With HSE06 (partly with r2SCAN force constants) + T-matrix and Boltzmann transport, we obtain for interstitial Zn in 3C-SiC (F-43m) (charge +2, no free-carrier scattering) (remark: the same calculation in r2SCAN missed its lab check on dopants that give free carriers; the defect's scattering is probably a little low; may not be converged in the phonon mesh) a defect concentration for a 10% reduction in lattice thermal conductivity at 300 K of 2.3e+18 cm^-3 and a defect concentration for a 50% reduction in lattice thermal conductivity at 300 K of 4.8e+19 cm^-3.